DFT results

4H-SiC (space group P63mc), Ru on Si's site, 4H polytype, hexagonal (h) Si site, charge +1, 1 unpaired electron by HSE06 (partly with r²SCAN force constants) + T-matrix (remark: not checked against measurements; the defect's scattering is probably a little low; a charged defect's resonance can depend on the cell's size; leaves out scattering by the defect's spin or reorientation; rough, as its electronic state depends on the k-points; the force constants are rough) → lowest resonant phonon-scattering frequency, sharp or broad, from the scattering phase shifts 4.3 THz